crystal; symmetry; theory; calculated E_gap [eV]
Ag2Cr3TaS8; Pm; HSE06; 0.00
CuAgAu14; Amm2; r2SCAN; 0.00
Ba2SrIn2Bi4; C2/m; HSE06; 0.00
ZnMnF6; P-31c; HSE06; 4.80
BaSr11; P4/mmm; r2SCAN; 0.00
Np2PuO6; Immm; r2SCAN; 0.57
Cu2HfSe3; C2/m; HSE06; 1.27
CdInAlCl6; P312; HSE06; 4.07
CsCmTe2; R-3m; HSE06; 1.97
LaCeY2N4; P2/m; HSE06; 0.00
KAgSbSe3; P2_1/m; r²SCAN+rVV10; 0.00
Ag3BiF6; P2_1/c; HSE06; 3.93